First-principles data

We ran HSE06-D3(BJ)//r2SCAN+rVV10 on the reaction Al(NMe2)* + F* + Ga(NMe2)3(g) → Al(NMe2)2* + GaF(NMe2)2(g) at a top Al atom (originally bonded to 6 F) on sixfold-coordinated site on the α-AlF3 (01-12) surface (1.92 nm² cell) (remark: not checked against measurements; a state may be metastable) and found that its ΔE of ligand uptake is 0.65 eV.